DFT results

r2SCAN+rVV10 predicts that KAlPo2 [I4/mcm] has a ΔEf of -0.72 eV/atom.
optB86b-vdW predicts that Cu5Li18Cl15 [Amm2, orthorhombic] has a ΔEf of -1.57 eV/atom.
r2SCAN+rVV10 predicts that BiOAt [Pnma] has a ΔEf of -0.90 eV/atom.
r2SCAN+rVV10 predicts that LaCs3I4Br2 [P42/m, tetragonal] has a ΔEf of -1.92 eV/atom.
r2SCAN+rVV10 gives thallium tetrathiophosphate (Tl3PS4) [I-43m, cubic] a ΔEf of -0.46 eV/atom.
DFT-r2SCAN predicts that NiSi2P3 [Cm, monoclinic] (spin polarization neglected) has a ΔEf of -0.28 eV/atom.
DFT-r2SCAN predicts that hafnium nitride (HfN) [P63/mmc, hexagonal] has a ΔEf of -1.56 eV/atom. Experimentally, HfN (B1, Fm-3m) has a formation enthalpy of -1.91 eV/atom (298 K).
r2SCAN+rVV10 predicts that AgKTe [Pnma, orthorhombic] has a ΔEf of -0.73 eV/atom.
DFT-r2SCAN predicts that HfRb2P2 [Ibam, orthorhombic] has a ΔEf of -0.85 eV/atom.
DFT-r2SCAN predicts that Hg2SrK [P4/mmm, tetragonal] has a ΔEf of -0.36 eV/atom.
DFT-PBEsol predicts that Ca2AuGe [Amm2] has a ΔEf of -0.67 eV/atom.
r2SCAN+rVV10 predicts that CrB-type PtTh has a ΔEf of -1.27 eV/atom.